First-principles data

ordered Sn0.25Si0.25Ge0.5 (P-4m2), [100] axis strained uniaxially by -1% | DFT (LDA) | E_strain: 0.905 meV per atom | stress along the uniaxial loading direction (positive for tension): -1.154 GPa
Zr3MoN4 (Cmmm), [010] axis strained uniaxially by -0.75% | PET-OMAD-S (machine-learned potential) | E_strain: 0.997 meV per atom | stress along the uniaxial loading direction (positive for tension): -3.954 GPa